Computed values

With HSE06 hybrid DFT, we obtain for S₂Se₅Sr₈Te (Immm) a density of 4.341 g/cc, an average nearest-neighbor distance of 3.093 Å, a cell parameter a of 8.858 Å, a unit-cell parameter b of 8.869 Å, a lattice parameter c of 12.54 Å and a mean separation ⟨d⟩ between selenium and its 6 closest neighbors of 3.142 Å.
With r2SCAN meta-GGA, we obtain for Al9NiPt5 (R3) a density of 9.074 g/cc, an average nearest-neighbor distance of 2.490 Å, a cell parameter a of 7.248 Å, a lattice parameter c of 15.41 Å, a mean separation ⟨d⟩ between nickel and its 11 closest neighbors of 2.631 Å and a mean separation ⟨d⟩ between platinum and its 11 closest neighbors of 2.685 Å.
Calculations on B₂CoFe (P2₁/c) with GGA-PBEsol yield a density of 7.449 g/cc, an average nearest-neighbor distance of 1.950 Å, a cell parameter a of 6.115 Å, a unit-cell parameter b of 3.888 Å, a lattice parameter c of 5.115 Å and a lattice parameter β (conventional cell) of 90.05 °.
With GGA-PBEsol, we obtain for Ca2Sr6NiPd (Amm2) a density of 3.165 g/cc, an average nearest-neighbor distance of 2.851 Å, a cell parameter a of 8.330 Å, a unit-cell parameter b of 8.340 Å, a lattice parameter c of 11.64 Å and a mean separation ⟨d⟩ between palladium and its 6 closest neighbors of 2.946 Å.
With r2SCAN meta-GGA, we obtain for Mo₃S₁₂Sr₂W (C2) a density of 4.010 g/cc, an average nearest-neighbor distance of 2.393 Å, a cell parameter a of 14.00 Å, a unit-cell parameter b of 10.76 Å, a lattice parameter c of 5.934 Å and a lattice parameter β (conventional cell) of 107.1 °.
Calculations on Y5Ta2O12 (C2/m) with r2SCAN meta-GGA yield a density of 6.496 g/cc, an average nearest-neighbor distance of 2.129 Å, a cell parameter a of 12.38 Å, a unit-cell parameter b of 5.861 Å, a lattice parameter c of 7.374 Å and a lattice parameter β (conventional cell) of 107.4 °.
With r2SCAN meta-GGA, we obtain for CoFe₄Ni₃Pt₄ (Imm2) a density of 13.35 g/cc, an average nearest-neighbor distance of 2.457 Å, a cell parameter a of 4.114 Å, a unit-cell parameter b of 10.52 Å, a lattice parameter c of 7.122 Å and a mean separation ⟨d⟩ between cobalt and its 11 closest neighbors of 2.605 Å.
Calculations on CdOZnZr₄ (P-1) with r2SCAN meta-GGA yield a density of 7.167 g/cc, an average nearest-neighbor distance of 2.378 Å, a cell parameter a of 5.987 Å, a unit-cell parameter b of 6.728 Å, a lattice parameter c of 6.997 Å and an average Zn nearest-neighbor distance of 2.607 Å.
With HSE06 hybrid DFT, we obtain for CaO₆SrTi₂ (I-42m) a density of 4.614 g/cc, an average nearest-neighbor distance of 2.063 Å, a cell parameter a of 5.429 Å, a lattice parameter c of 7.800 Å, a mean separation ⟨d⟩ between calcium and its 8 closest neighbors of 2.591 Å and a mean separation ⟨d⟩ between strontium and its 8 closest neighbors of 2.644 Å.
With r2SCAN meta-GGA, we obtain for C₁₀HfNb₄Ta₄Ti (P2/m) a density of 10.66 g/cc, an average nearest-neighbor distance of 2.221 Å, a cell parameter a of 5.488 Å, a unit-cell parameter b of 3.166 Å, a lattice parameter c of 13.05 Å and a lattice parameter β (conventional cell) of 98.12 °.
Calculations on Al₄CoNi₅Ta₂ (I4/mmm) with r2SCAN meta-GGA yield a density of 9.181 g/cc, an average nearest-neighbor distance of 2.484 Å, a cell parameter a of 3.981 Å, a lattice parameter c of 18.77 Å, a mean separation ⟨d⟩ between cobalt and its 8 closest neighbors of 2.461 Å and a mean separation ⟨d⟩ between nickel and its 8 closest neighbors of 2.551 Å.
With r2SCAN meta-GGA, we obtain for CdO₂Zn₃Zr₈ (P1) a density of 7.043 g/cc, an average nearest-neighbor distance of 2.359 Å, a cell parameter a of 5.906 Å, a unit-cell parameter b of 6.756 Å, a lattice parameter c of 6.896 Å and an average Zn nearest-neighbor distance of 2.535 Å.
With rev-vdW-DF2, we obtain for SSbSiTe₂ (P1) a density of 4.918 g/cc, an average nearest-neighbor distance of 2.452 Å, a cell parameter a of 6.909 Å, a unit-cell parameter b of 6.957 Å, a lattice parameter c of 8.022 Å and an average Te nearest-neighbor distance of 2.552 Å.
With r2SCAN meta-GGA, we obtain for Ag₇Au₄MgPt₄ (R3m) a density of 14.64 g/cc, an average nearest-neighbor distance of 2.813 Å, a cell parameter a of 5.710 Å, a lattice parameter c of 28.30 Å, a mean separation ⟨d⟩ between silver and its 12 closest neighbors of 2.869 Å and a mean separation ⟨d⟩ between magnesium and its 12 closest neighbors of 2.852 Å.
Calculations on CdHgSe₈Zn₆ (Cm) with r2SCAN meta-GGA yield a density of 5.716 g/cc, an average nearest-neighbor distance of 2.476 Å, a cell parameter a of 27.94 Å, a unit-cell parameter b of 4.075 Å, a lattice parameter c of 7.052 Å and a lattice parameter β (conventional cell) of 104.6 °.
With r2SCAN meta-GGA, we obtain for Co₄Nb₃Ta (Pm) a density of 10.20 g/cc, an average nearest-neighbor distance of 2.528 Å, a mean separation ⟨d⟩ between tantalum and its 7 closest neighbors of 2.569 Å and a mean separation ⟨d⟩ between niobium and its 7 closest neighbors of 2.574 Å.